Computed values

When the N-Si pair (N(C)–Si(C)) in 4H-silicon carbide (4H polytype, charge -1, on the C site with 4 Si at 1.89 Å and the C site with 4 Si at 1.88 to 1.90 Å, atom: C with 4 Si at 1.85 to 1.90 Å, 3.0 Å from the defect) is calculated with r2SCAN ΔSCF (remark: such values missed their lab check), the C 1s core-level shift relative to the same site in the perfect crystal is -0.83 eV, the C 1s XPS chemical shift vs. the mean of all carbon sites in the defect-free crystal is -0.86 eV, the initial-state C 1s binding-energy shift with respect to the corresponding site in the pristine crystal is -0.66 eV and the final-state contribution to the C 1s core-level shift relative to the same site in the perfect crystal is -0.17 eV. When a C atom (bonded to 3 H and N; one of 2 alike) of intact adsorbed 1,3-dimethylimidazol-2-ylidene on amorphous SiO2 surface at a coverage of 4.1 F atoms per nm² (adsorbed at an areal density of 0.69/nm²) is calculated with PBEsol ΔSCF on r2SCAN+rVV10 geometries (remark: not checked against measurements; one small patch, and a learned potential made the glass; the surface is metastable, as it has a lower form), the core-level C 1s binding-energy shift (relative to C bonded to 3 H and N in gaseous IMe) is 0.48 eV. We ran PBEsol ΔSCF on r2SCAN+rVV10 geometries on a C atom (bonded to H, 2 C and Mg, and to Mo of the surface; one of 2 alike) of intact adsorbed MgCp2 on Mo(110) (clean surface) (adsorbed at an areal density of 0.89/nm²) (remark: not checked against measurements; partly dissociated, with a bond stretched by over 18%) and found that its core-level C 1s binding-energy shift (relative to C bonded to H, 2 C and Mg in gaseous MgCp2, after adding the adsorbate-free surface's work function) is -0.92 eV. When a C atom (in CH3; bonded to 3 H, and to Ag of the surface) of the adsorbed product of the step AlMe3 → AlMe2* + Me* on bare Ag(111) (coverage 0.87 per nm²) is calculated with RPBE ΔSCF on r2SCAN+rVV10 geometries (remark: not checked against measurements; the product may have lower forms), the ΔBE(C 1s) vs. C bonded to 3 H and Al in AlMe3(g) (adsorbate-free surface work function added) is -2.53 eV. When a C atom (in C14H17Ru; bonded to H and 2 C, and to 2 Ru of the surface) of reacted Ru(EtCp)2 (split into C14H17Ru (on Al and Ru) and H (on Ru)) on clean RuAl(110) slab (adsorbed at an areal density of 1.00/nm²) is calculated with PBEsol ΔSCF on r2SCAN+rVV10 geometries (remark: not checked against measurements; other products may be lower), the core-level C 1s binding-energy shift (relative to C bonded to H, 2 C and Ru in gaseous Ru(EtCp)2, the higher in binding energy of 2 such, after adding the adsorbate-free surface's work function) is -0.39 eV. When a C atom (in C12H29N3Ta; bonded to N and 3 C) of the adsorbed product of the step O-H* + Ta(NtBu)(NEt2)3 → O-Ta(NtBu)(NEt2)2* + HNEt2 on (-111)-oriented monoclinic HfO2 after surface hydroxylation (2.3 × 10¹⁴ terminal and 2.3 × 10¹⁴ bridging OH groups/cm²) (adsorbed at an areal density of 0.76/nm²) is calculated with r2SCAN ΔSCF on r2SCAN+rVV10 geometries (remark: not checked against measurements; the product may have lower forms), the core-level C 1s binding-energy shift (relative to C bonded to N and 3 C in gaseous Ta(NtBu)(NEt2)3) is -0.15 eV, the initial-state part of the C 1s shift (relative to C bonded to N and 3 C in gaseous Ta(NtBu)(NEt2)3) is 0.89 eV and the final-state (screening) part of the C 1s shift (relative to C bonded to N and 3 C in gaseous Ta(NtBu)(NEt2)3) is -1.04 eV. When a C atom (bonded to 2 H, C and I) of intact adsorbed EtI on hydroxyl-covered monoclinic ZrO2(-111) with a bridging OH density of 4.5 × 10¹⁴ cm⁻² (adsorbed at an areal density of 0.75/nm²) is calculated with PBEsol ΔSCF on r2SCAN+rVV10 geometries (remark: not checked against measurements), the core-level C 1s binding-energy shift (relative to C bonded to 2 H, C and I in gaseous EtI) is -1.05 eV. When a C atom (in C6H19N3Si; bonded to 3 H and N; one of 6 alike) of reacted SiH(NMe2)3 (rearranged) on (111) surface of iridium with 25% of its fcc hollows occupied by oxygen in a 2×2 superstructure (adsorbed at an areal density of 0.98/nm²) is calculated with PBEsol ΔSCF on r2SCAN+rVV10 geometries (remark: not checked against measurements; other products may be lower), the chemical shift ΔE_b of the C 1s core level, vacuum-referenced by adding the adsorbate-free surface's work function, relative to C bound to 3 H and N in an isolated HSi(NMe2)3 molecule is 0.15 eV. We ran HSE06 ΔSCF on r2SCAN+rVV10 geometries on a C atom (in a molecule with no bond to the surface; bonded to 3 H and C) of intact adsorbed EtOH on amorphous Si3N4 with 4.3 NH2 and 4.3 NH per nm² (coverage 0.86 per nm²) (remark: not checked against measurements; one small patch, and a learned potential made the glass; the surface is metastable, as it has a lower form) and found that its ΔE_B(C 1s) vs. CH3CH2OH(g) (C atom bonded to 3 H atoms and to C) is -1.42 eV. When a C atom (in a molecule with no bond to the surface; bonded to 2 F and C; one of 2 alike) of intact adsorbed hexafluorobutadiene on amorphous Al2O3 surface with OH at an areal density of 7.2 nm⁻² (adsorbed at an areal density of 0.90/nm²) is calculated with PBEsol ΔSCF on r2SCAN+rVV10 geometries (remark: not checked against measurements; one small patch, and a learned potential made the glass; the surface is metastable, as it has a lower form), the BE(C 1s) − BE(C 1s, C bonded to 2 F and C in C4F6 gas) is -1.01 eV. When a C atom (bonded to H, 2 C and Mo; C-C 1.40 to 1.42 Å, C-Mo 2.35 Å; one of 6 alike) of intact adsorbed Mo(C6H6)2 on Co(0001) (clean surface) (adsorbed at an areal density of 1.19/nm²) is calculated with RPBE ΔSCF on r2SCAN+rVV10 geometries (remark: not checked against measurements; partly dissociated, with a bond stretched by over 18%), the core-level C 1s binding-energy shift (relative to C bonded to H, 2 C and Mo in gaseous Mo(C6H6)2, after adding the adsorbate-free surface's work function) is -0.46 eV. We ran PBEsol ΔSCF on r2SCAN+rVV10 geometries on a C atom (bonded to 3 H and C; one of 3 alike) of intact adsorbed tBuOH on bare NiSi(010), in the setting Pnma, whose b is the shortest axis (coverage 0.89 per nm²) (remark: not checked against measurements; the thin slab distorts; the surface is metastable, as it has a lower form; the hole is probably overscreened in this small cell) and found that its core-level C 1s binding-energy shift (relative to C bonded to 3 H and C in gaseous tBuOH, after adding the adsorbate-free surface's work function) is -0.45 eV. We ran CCSD(T) with a fixed core hole on r2SCAN+rVV10 geometries on a C atom (bonded to 2 C; one of 2 alike) of gaseous 2-butyne (isolated molecule) and found that its ΔE_B(C 1s) relative to C bound to 4 H in CH4(g) is -0.66 eV. When a C atom (in C5H5; bonded to H and 2 C, and to 2 W of the surface) of the adsorbed product of the step CoCp2 → Co(C5H5)* + C5H5* on W(110) (clean surface) (adsorbed at an areal density of 0.88/nm²) is calculated with RPBE ΔSCF on r2SCAN+rVV10 geometries (remark: not checked against measurements; the product may have lower forms), the XPS chemical shift of C 1s vs. C bonded to 4 H in CH4(g) (adsorbate-free surface work function added) is -1.86 eV. When a C atom (bonded to 3 C and Hf; one of 2 alike) of intact adsorbed Hf(MeCp)2Me(OMe) on (0001) face of ruthenium with 25% of its hcp hollows filled by oxygen in a 2×2 superstructure (adsorbed at an areal density of 0.57/nm²) is calculated with RPBE ΔSCF on r2SCAN+rVV10 geometries (remark: not checked against measurements; at best metastable, as a reacted form is lower), the core-level C 1s binding-energy shift (relative to C bonded to 3 C and Hf in gaseous Hf(MeCp)2Me(OMe), after adding the adsorbate-free surface's work function) is -0.23 eV. We ran r2SCAN ΔSCF on r2SCAN+rVV10 geometries on a C atom (in C12H9Co2O6; bonded to 4 C) of reacted dicobalt hexacarbonyl tert-butylacetylene (split into C12H9Co2O6 (on Pt) and H (on Pt)) on Pt(111) (clean surface) (adsorbed at an areal density of 0.94/nm²) (remark: not checked against measurements; other products may be lower) and found that its core-level C 1s binding-energy shift (relative to C bonded to 4 C in gaseous CCTBA, after adding the adsorbate-free surface's work function) is -1.11 eV, its initial-state part of the C 1s shift (relative to C bonded to 4 C in gaseous CCTBA, after adding the adsorbate-free surface's work function) is 0.68 eV and its final-state (screening) part of the C 1s shift (relative to C bonded to 4 C in gaseous CCTBA, after adding the adsorbate-free surface's work function) is -1.79 eV.